Calculated properties

Task: estimate the r2SCAN with spin–orbit coupling result for electrons in MgTi2O5 (C2/c).
Answer: maximum PF/τ at 300 K 16 ×10¹⁰ W/(m K² s), maximum PF/τ at 600 K 28 ×10¹⁰ W/(m K² s) and maximum PF/τ at 900 K 30 ×10¹⁰ W/(m K² s)

Q: What does HSE06 with spin–orbit coupling give for electrons in TeSe2 (P-3m1, trigonal)?
A: The maximum PF/τ at 300 K is 2.5 ×10¹⁰ W/(m K² s), the maximum PF/τ at 600 K is 13 ×10¹⁰ W/(m K² s) and the maximum PF/τ at 900 K is 28 ×10¹⁰ W/(m K² s).

Task: estimate the r2SCAN with spin–orbit coupling result for holes in BaAg2SnSe4 (I222) (remark: The undoped crystal's own electrons and holes change the coefficient by 10 μV/K or more up to 10¹⁸ per cm³ at 600 K and up to 10¹⁹ at 900 K, and the second set's often at heavier doping and lower temperature too. Those values hang on the gap, and on giving electrons and holes the same relaxation time. r2SCAN usually makes a gap too narrow. HSE06 gives these bands a gap of 0.88 eV).
Answer: maximum PF/τ at 300 K 2.7 ×10¹⁰ W/(m K² s), maximum PF/τ at 600 K 7.5 ×10¹⁰ W/(m K² s) and maximum PF/τ at 900 K 13 ×10¹⁰ W/(m K² s)

Q: What does HSE06 with spin–orbit coupling give for holes in ordered Ba0.5Sr0.5As (P-62m, hexagonal)?
A: The (S²σ/τ)_max at T = 300 K subject to abs(S) ≥ 100 μV/K is 3.3 ×10¹⁰ W/(m K² s).